Calculations on Hg2 Mn1 O6 Re1 in Fm3̄m, #225 with DFT-PBEsol (remark: not the ground state) yield a DOS within ~0.4 eV of E_F of 0.397 states/eV per atom, a DOS spin polarization near E_F of 31.77 % and a largest local spin magnetic moment μ_spin of 3.543 μ_B.

With DFT-PBE, we obtain for ordered Ge₀.₈Si₀.₂ in C2/m, #12 a calculated HOMO-LUMO gap of 0.175 eV.